First-principles data

Compound  Symmetry  Method  Result  measured
HfNi5Ge  P4/mmm, no. 123  DFT (r2SCAN)  Im ε_inter at ħω = 0.5 eV 15; Im ε_inter at ħω = 0.75 eV 20; Im ε_inter at ħω = 1 eV 26; Im ε_inter at ħω = 1.25 eV 37; Im ε_inter at ħω = 1.5 eV 47; Im ε_inter at ħω = 2 eV 33  -
La2RhPt6B  R-3m, no. 166  DFT (r2SCAN)  Fermi-level DOS projected onto La 5d orbitals (per eV per La atom) 0.34; Fermi-level DOS projected onto La 4f orbitals (per eV per La atom) 0.047; Fermi-level DOS projected onto Rh 4d orbitals (per eV per Rh atom) 1.07; Fermi-level DOS projected onto Pt 5d orbitals (per eV per Pt atom) 0.47; Fermi-level DOS projected onto B 2p orbitals (per eV per B atom) 0.40  -
MgNi3Sn2  P6/mmm, no. 191  DFT (r2SCAN)  Fermi-level DOS projected onto Ni 3d orbitals (per eV per Ni atom) 0.80; Fermi-level DOS projected onto Sn 5s orbitals (per eV per Sn atom) 0.058; Fermi-level DOS projected onto Sn 5p orbitals (per eV per Sn atom) 0.37  -
ZrNb2Al2  P4/mbm  DFT (r2SCAN)  minimum Al–Al interatomic distance 2.51 Å; NN Nb–Al separation 2.70 Å; NN Zr–Al separation 2.87 Å  -
Sr3Pd4Sn2As2  P-3m1  DFT (r2SCAN)  plasma energy 3.87 eV; r.m.s. Fermi speed 7.30 ×10⁵ m/s; interconnect figure of merit ρλ 24.4 ×10⁻¹⁶ Ω m²; lowest plasma frequency ωp 0.39 eV; largest principal value of ωp 4.73 eV; product of resistivity and electron mean free path along the most favourable axis 16.3 ×10⁻¹⁶ Ω m²  -
CsGaSe2-mC64  C2/c  r2SCAN+rVV10  bulk modulus 28 GPa  -
Li3Nd2(BO3)3  P21/c, no. 14  DFT (r2SCAN)  energy separation between the two highest valence bands 0.00 eV  -
CaIrPt  Imma, no. 74  DFT (r2SCAN)  μ_Ir 0.12 Bohr magnetons  -
YP5O14  P1, no. 1  r2SCAN shifted to the HSE06 gap  index of refraction at 589 nm for light polarized 51° from the c-axis 1.60; index of refraction at 589 nm for light polarized 42° from the c-axis 1.61; n (λ = 589 nm, E at 30° to a) 1.62  -
rocksalt BaTe  -  hybrid DFT (HSE06)  calculated minimum direct band gap 2.71 eV; bandgap calculated with spin–orbit coupling (SOC) 2.01 eV; calculated lowest direct bandgap including spin-orbit interaction 2.41 eV  -
EuPtAs  I41md, no. 109  DFT (r2SCAN)  occupied As 4s band center relative to the Fermi level -11.64 eV; n(As 4p) per atom summed over filled states 3.6; occupied As 4p band center relative to the Fermi level -3.58 eV  -
In2GeS4  C2/m, no. 12  DFT (r2SCAN)  shear modulus of elasticity 28.1 GPa; Young's modulus E 72.6 GPa; transverse contraction ratio 0.29; calculated density 4.57 g/cc; bulk modulus of elasticity 57.1 GPa; elastic anisotropy (universal index) 0.81  -
ScHf3Co2  Pmc21, no. 26  DFT (r2SCAN)  mean interband ε″ (800–2500 nm) 26  -
ordered In0.5Ga0.5As0.5P0.5  R3m, no. 160  r2SCAN+rVV10  average Bader volume of In 21.4 Å3; average Bader volume of Ga 16.5 Å3; average Bader volume of As 29.2 Å3; average Bader volume of P 28.8 Å3  -
Mg3TeO6  R3, no. 146  DFT (r2SCAN)  shear modulus of elasticity 87.7 GPa; Young's modulus E 220 GPa; transverse contraction ratio 0.26; calculated density 4.65 g/cc; bulk modulus of elasticity 151 GPa; elastic anisotropy (universal index) 0.14  Mg3TeO6 (R-3): density = 4.45 g/cm³ (single crystal, X-ray density, X-ray diffraction)
Sr3Cu9Ga2  Immm, no. 71  DFT (r2SCAN)  ratio of absorption cross-section to particle volume for a small sphere suspended in water at wavelengths of 400 to 700 nm 29 μm²/μm³; ratio of absorption cross-section to particle volume for a small sphere suspended in water at wavelengths of 700 to 1350 nm 4.9 μm²/μm³  -
Cu7Ge  Fm-3m, no. 225  DFT (r2SCAN)  minimum Cu–Cu interatomic distance 2.56 Å; NN Cu–Ge separation 2.56 Å  -
LaAgTe2  P21/c  r2SCAN+rVV10 shifted to the HSE06 gap  index of refraction at 589 nm for light polarized 13° from the c-axis 3.51; n (λ = 589 nm, E at 38° to a) 3.61; index of refraction for b-polarized light (589 nm) 4.04  -
AgPbCl3  Cm  r2SCAN+rVV10  energy separation between the two highest valence bands 0.10 eV  -
Rb3Ag2CdCl9  P-3m1, no. 164  r2SCAN+rVV10  formation enthalpy -1.49 eV per atom  -
SrCa4Mg2  Cmmm  DFT (r2SCAN)  formation enthalpy 0.03 eV per atom  -
CsBaRhO3  C2/m, no. 12  hybrid DFT (HSE06)  calculated E_gap 1.93 eV  -
BaSr2Pd  Cmcm, no. 63  r2SCAN+rVV10  free-carrier plasma energy without interband screening 1.93 eV; minimum principal-axis bare plasma energy ħω_p,min 1.83 eV; lowest plasmon energy 5.81 eV; localised surface plasmon Q factor (−ε1/ε2) for 633 nm light 0.65; absorptance averaged over the solar spectrum in the opaque limit 43 %; light transmittance τv of a 10 nm layer 48 %  -
ordered Ba0.5Sr0.5CuGe  P-3m1, no. 164  DFT (r2SCAN)  reflectance at a wavelength of 450 nm 41 %; reflectance at a wavelength of 550 nm 60 %; reflectance at a wavelength of 633 nm 59 %; reflectance at a wavelength of 650 nm 59 %  -